DFT results

We ran r2SCAN on Fe substituting for Ni (site 1 of 3) in CoNi₇ (P6̄m2, #187) (1 in 21) and found that its substitutional energy is -0.63 eV. We ran OFR2 on the (10-10) surface of Na2ThF6 (P321) (5.2 Å film) and found that its ionization potential (IP) is 7.41 eV. When Fe substituting for Zn (4-fold site) in ordered inverse spinel zinc orthotitanate (1 in 8) is calculated with SCAN, the calculated gap between the highest occupied and lowest unoccupied levels is 0.570 eV. We ran PBEsol on the Ni₃Cu(112̄0) surface (R3̄m, #166) (4.9 Å film) and found that its magnetization M is 0.46 μB/atom.